InLa2Si2 in #55 by r²SCAN => volume per atom 26 Å³/atom
Nd3Tl4 in #148 by PBE => volume per atom 30 Å³/atom